{"formula": "bare Si(100), with buckled dimers (p(2×2))", "case": "band of the C-H stretch of CH3 bonded to N (the lower in wavenumber of 2 such; one mode per cell) at the reacting site after the step HfCp(NMe2)3 → Hf(C5H5)(NMe2)2* + NMe2*, 1.2 nm² cell", "xc": "rev-vdW-DF2", "remark": "the product may have lower forms", "bond length averaged over the stretching bonds [Å]": 1.114}
{"formula": "hydrogen-occupied oxygen vacancy (one H) in amorphous SnO2", "xc": "HSE06 hybrid DFT", "remark": "a learned potential made the glass; not checked against measurements", "σ(ΔE) over sites per H for vacancy filling from H2(g), q_empty = 0, q_filled = +1, EF = E_CBM [eV]": 0.87, "σ(ΔE) over sites per H for vacancy filling from H2(g), q_empty = +2, q_filled = +1, EF = E_CBM [eV]": 0.55}
{"formula": "GaAs", "sg": "F-43m", "case": "Ga vacancy at the Ga core of the Frank partial of vacancy type, Burgers vector 1/3⟨111⟩, line along ⟨110⟩, fault plane (111), lowest core structure found, one defect per 16.0 Å of line", "xc": "HSE06 on r2SCAN geometries", "remark": "not checked against measurements", "equilibrium charge state q at the dislocation core for EF = E_VBM + Eg/2 [e]": -1, "ground-state charge of the defect in bulk material away from the dislocation, EF at the middle of the band gap [e]": -2, "+3/+1 charge-state transition energy in the bulk crystal, away from the dislocation, referenced to the bulk valence band edge [eV]": 0.19, "+1/-2 charge-state transition energy in the bulk crystal, away from the dislocation, referenced to the bulk valence band edge [eV]": 0.51, "-2/-3 charge-state transition energy in the bulk crystal, away from the dislocation, referenced to the bulk valence band edge [eV]": 0.71}
{"formula": "aqueous cleavage of the Sn-O bond of Sn(CH3)(OH)2-OSn(OH)2CH3 (a cluster model of a tin-oxo resist) by oxalic acid", "case": "3 additional explicit H₂O, etchant at 1 mol L⁻¹, path starting with binding of the new group at the metal center", "xc": "PBE0-D3(BJ)/SMD//B3LYP-D4", "remark": "this method missed its lab check; the vibrations don't confirm a saddle; includes the metal's uptake of water; the metal may hold too few waters; forms with a further bridge, which can be much lower, were left out", "Gibbs free energy change ΔG on going from the separated reactants to the second TS (Sn–O bond formation) at 25 °C [kJ/mol]": -30.3}
{"formula": "diamond-cubic Ge", "sg": "Fd-3m", "case": "Te on Ge's site, charge +1, 1 unpaired electron, no free-carrier scattering, 1e20 defects/cm³", "xc": "HSE06 (partly with r2SCAN force constants) + T-matrix and Boltzmann transport", "remark": "the same calculation in r2SCAN missed its lab check on dopants that give free carriers; leaves out scattering by the defect's spin or reorientation; from a small supercell, whose images affect the defect strongly", "mean phonon-defect scattering rate at 0.5 THz (mass perturbation only) [ns⁻¹]": 0.0062, "mean phonon-defect scattering rate at 1 THz (mass perturbation only) [ns⁻¹]": 0.12, "mean phonon-defect scattering rate at 1.5 THz (mass perturbation only) [ns⁻¹]": 1.1, "mean phonon-defect scattering rate at 2 THz (mass perturbation only) [ns⁻¹]": 12, "mean phonon-defect scattering rate at 3 THz (mass perturbation only) [ns⁻¹]": 10, "mean phonon-defect scattering rate at 4 THz (mass perturbation only) [ns⁻¹]": 4.2}
{"formula": "H:Si0.5Ge0.5(100)-2×1 with one terminal H on each of the two atoms of every dimer", "case": "recoil ejection of Ge from the surface, Ge given momentum along the outward surface normal, 3 Ge-Ge and 1 Ge-Si bonds to the rest of the surface, Δz = 2.66 Å below the highest atom, 1.22 nm² cell, 0 K", "xc": "PBEsol on r2SCAN geometries", "remark": "not checked against measurements", "single-point removal energy of neutral Ge with no geometry optimization [eV]": 7.90}
{"formula": "ZrSiO4 with an amorphous structure", "case": "one triplet O2 molecule, static structure, most stable location in one simulation box, center-to-nearest-atom distance in undisturbed glass: 2.43 Å, shortest O···O contact: 2.44 Å", "xc": "r2SCAN+rVV10", "remark": "a learned potential made the glass; the search can miss sites where the gas takes an electron or reacts", "atoms-in-molecules (AIM) net molecular charge [e]": -0.07, "spin moment on the molecule normalized to the free-molecule value": 0.96, "guest molecule bond length [Å]": 1.225, "maximum displacement d_max of any glass atom [Å]": 0.15, "deformation energy of the glass [eV]": 0.14}
{"formula": "amorphous oxide with a metal composition of In:Ga:Zn = 5:1:3", "case": "O atom (bonded to 1 In, 1 Ga and 1 Zn; 2.66 Å from the defect) at an O vacancy (charge 0; the missing O was bonded to 2 In, 1 Ga and 1 Zn; nearest metals In at 1.7 Å, In at 1.9 Å, Zn at 2.6 Å, Ga at 3.2 Å and Ga at 3.3 Å)", "xc": "r2SCAN meta-GGA", "remark": "not checked against measurements; a learned potential made the glass; with the core hole its sign may differ", "O 1s BE shift (initial state only) vs. mean O BE of the defect-free film [eV]": 0.57, "initial-state ΔBE(O 1s) vs. the same atom without the defect [eV]": 0.24}